PBEsol ΔSCF on r²SCAN+rVV10 geometries run on hydroxylated α-Al2O3(1-102) (4.1 terminal OH/nm², 4.1 bridging OH/nm²), surface Al atom (bonded to 5 O, and to S of the adsorbate; 1.6 Å below the adsorbate-free surface's top heavy atom) beside reacted H2S (split into SH (on Al) and H (on O)), adsorbate coverage of 0.82 per nm² (remark: its lab check passed, but had no case like this; its calibration, in a metal, may not carry over; other products may be lower) finished: Al 2p3/2 binding energy (referenced to the vacuum level of the adsorbate-free surface, calibrated to one measured line) = 78.89 eV
PBEsol ΔSCF on r²SCAN+rVV10 geometries run on clean AlN(10-10) slab, surface Al atom (bonded to 3 N, and to B of the adsorbate; level with the adsorbate-free surface's top heavy atom) beside reacted B2H6 (rearranged), adsorbate coverage of 1.08 per nm² (remark: its lab check passed, but had no case like this; its calibration, in a metal, may not carry over; other products may be lower) finished: Al 2p3/2 binding energy (referenced to the vacuum level of the adsorbate-free surface, calibrated to one measured line) = 78.79 eV